First-principles data

With r²SCAN, we obtain for Hf₀.₅Zr₀.₅O₂ (polar orthorhombic Pca2₁) doped with Pb on 9.38% of the cation sublattice and charge-balanced by vacancies on 4.69% of O sites (fully relaxed Zr₁₅Hf₁₄Pb₃O₆₁ supercell, one special quasi-random structure) a direction-averaged clamped-strain static permittivity of 26.8, a static dielectric tensor component ε_11 at fixed strain, with 1 along the long axis a of 22.9, an ε_22^S (static) of 25.8 and a clamped static relative permittivity along the polar axis c of 31.8.